Simulation summary

| Compound | Space group | System | Method | Remark | Result |
|---|---|---|---|---|---|
| TaNbCo6 | P-6m2 | O_i⁰ defect, periodic cell with 24 atoms | r2SCAN | - | maximum change in position of a host atom 0.280 Å |
| GeSiC2 | P-4m2 | Sb_Ge defect, 1 of 8 replaced | LDA | doubtful: it includes the strain energy of another functional's geometry | energy of substitution 3.02 eV |
| Ge8S2Se3Te3 | Pm | V_Se⁰ defect (site 2 of 3), 32 atoms per supercell, pure elements as reference | rVV10 | - | formation energy E_f 2.18 eV |
| BaSi2 | P6/mmm | (11-20) surface plane, 8.1 Å thick film | PBE | doubtful: it includes the strain energy of another functional's geometry | surface energy γ 0.27 J/m² |